Task: estimate the DFT-r2SCAN result for C bound to the Ru vacancy in TiRu (Pm-3m) (C next to 1 Ru and 4 Ti).
Answer: Bader charge of C -1.52 e and Bader volume of C 11.9 Å³

Q: What does r2SCAN on r2SCAN+rVV10 geometries give for a C atom (in C4H10O2Sb; bonded to 3 H and C; one of 2 alike) of the adsorbed product of the step Si-H* + Sb(OEt)3 → Si-Sb(OEt)2* + EtOH on Si(100)-(2×1), with one H on each dimer atom (coverage 0.85 per nm²) (remark: the product may have lower forms; less sure, as electrons probably drifted into a level that the hole pulls down)?
A: The Bader charge of C (with the core hole, counting its charge) is -1.12 e and the adsorbate's gain of Bader electrons with the core hole (which overstates the charge transfer) is 0.17.

Q: What does r2SCAN on r2SCAN+rVV10 geometries give for a C atom (bonded to 2 O and C) of intact adsorbed acetic acid on a-HfO2 with F coverage of 6.7 nm⁻² (coverage 0.84 per nm²) (remark: one small patch, and a learned potential made the glass; the surface is metastable, as it has a lower form; at best metastable, as a reacted form is lower; a bond of the surface opens)?
A: The Bader charge of C (ground state) is 1.59 e.

Q: What does r2SCAN on r2SCAN+rVV10 geometries give for a C atom (bonded to H, 2 C and Ru; one of 10 alike) of intact adsorbed RuCp2 on clean surface of Al2O3 in the amorphous phase (coverage 0.90 per nm²) (remark: one small patch, and a learned potential made the glass; a bond of the surface opens)?
A: The Bader charge of C (ground state) is -0.07 e, the Bader charge of C (with the core hole, counting its charge) is -1.21 e, the adsorbate's gain of Bader electrons with the core hole (which overstates the charge transfer) is 0.10 and the range of the initial-state C 1s shifts over the like atoms (highest less lowest) is 0.47 eV.

Q: What does r2SCAN on r2SCAN+rVV10 geometries give for a C atom (bonded to H and 2 C, and to 2 Mo of the surface; one of 2 alike) of intact adsorbed (benzene)(1,3-cyclohexadiene)ruthenium on adsorbate-free Mo (110) facet (coverage 0.89 per nm²) (remark: partly dissociated, with a bond stretched by over 18%)?
A: The Bader charge of C (ground state) is -0.29 e, the Bader charge of C (with the core hole, counting its charge) is -1.10 e, the adsorbate's gain of Bader electrons with the core hole (which overstates the charge transfer) is 0.80 and the range of the initial-state C 1s shifts over the like atoms (highest less lowest) is 0.06 eV.

Task: estimate the r2SCAN on r2SCAN+rVV10 geometries result for a C atom (in C6H14N; bonded to H, N and 2 C; one of 2 alike) of the adsorbed product of the step SiH3(NiPr2) → SiH3* + NiPr2* on bare (10-10) face of AlN (coverage 1.08 per nm²) (remark: the product may have lower forms).
Answer: Bader charge of C (ground state) 0.34 e, Bader charge of C (with the core hole, counting its charge) -0.70 e, adsorbate's gain of Bader electrons with the core hole (which overstates the charge transfer) 0.17 and range of the initial-state C 1s shifts over the like atoms (highest less lowest) 0.12 eV

Q: What does r2SCAN on r2SCAN+rVV10 geometries give for a C atom (in C8H13Pt; bonded to 3 H and Pt; C-Pt 2.05 Å) of the adsorbed product of the step Pt(MeCp)Me3 → Pt(MeCp)Me2* + Me* on adsorbate-free Rh (111) facet (coverage 1.01 per nm²) (remark: the product may have lower forms; a charge-transfer final state, so the main line may lie higher)?
A: The Bader charge of C (with the core hole, counting its charge) is -1.02 e and the adsorbate's gain of Bader electrons with the core hole (which overstates the charge transfer) is 0.85.

Task: estimate the r2SCAN on r2SCAN+rVV10 geometries result for a C atom (bonded to 2 H, N and C; one of 4 alike) of intact adsorbed SiH2(NEt2)2 on hydroxylated monoclinic ZrO2(-111), with 4.5 bridging OH per nm² (coverage 0.75 per nm²) (remark: a bond of the surface opens).
Answer: Bader charge of C (ground state) 0.32 e, Bader charge of C (with the core hole, counting its charge) -0.76 e, adsorbate's gain of Bader electrons with the core hole (which overstates the charge transfer) 0.15 and range of the initial-state C 1s shifts over the like atoms (highest less lowest) 0.28 eV

Task: estimate the r2SCAN on r2SCAN+rVV10 geometries result for a C atom (bonded to 3 H and C; one of 4 alike) of intact adsorbed Hf(NEtMe)4 on clean NiSi(010) slab (Miller indices referred to the Pnma cell with b shortest) (coverage 0.44 per nm²) (remark: the thin slab distorts; the surface is metastable, as it has a lower form).
Answer: Bader charge of C (ground state) 0.06 e and range of the initial-state C 1s shifts over the like atoms (highest less lowest) 0.38 eV

Q: What does r2SCAN on r2SCAN+rVV10 geometries give for a C atom (in C6H17N2OZr; bonded to 2 H, N and C; one of 2 alike) of the adsorbed product of the step O-Zr(NEtMe)3* + H2O → O-Zr(NEtMe)2(OH)* + HNEtMe (earlier: Zr(NEtMe)4 binds at O-H and loses NEtMe as HNEtMe) on hydroxylated hexagonal La2O3(0001) (10.0 OH/nm²) (coverage 0.83 per nm²) (remark: one of several forms of this termination; the surface is metastable, as it has a lower form; the product may have lower forms; a little less sure, as it converged slowly)?
A: The Bader charge of C (with the core hole, counting its charge) is -0.71 e and the adsorbate's gain of Bader electrons with the core hole (which overstates the charge transfer) is 0.13.

Task: estimate the r2SCAN on r2SCAN+rVV10 geometries result for a C atom (in CO; bonded to O, and to 3 Pd of the surface) of reacted W(CO)6 (split into C5O5W (on Pd) and CO (on Pd)) on adsorbate-free Pd (111) facet (coverage 0.95 per nm²) (remark: other products may be lower).
Answer: Bader charge of C (ground state) 0.89 e, Bader charge of C (with the core hole, counting its charge) 0.19 e and adsorbate's gain of Bader electrons with the core hole (which overstates the charge transfer) 1.16

Q: What does r2SCAN on r2SCAN+rVV10 geometries give for a C atom (bonded to 2 C and N) of intact adsorbed aniline on bare (111) face of Cu2O (coverage 0.81 per nm²) (remark: another termination may be more stable; the surface is metastable, as it has a lower form; includes a rearrangement of the slab)?
A: The Bader charge of C (ground state) is 0.15 e.